Simulation summary

[r2SCAN] BaCo4Pt2 (C2/m) (remark: the magnetic order is undecided): net magnetic moment = 1.06 μB per atom
[r2SCAN] calcium dicarbide (No. 166): net magnetic moment = 0.00 μB per atom
[r2SCAN+rVV10] Ni2ZnAs2 (P3m1): net magnetic moment = 0.00 μB per atom
[r2SCAN] Y3BO3N2 (No. 47): net magnetic moment = 0.00 μB per atom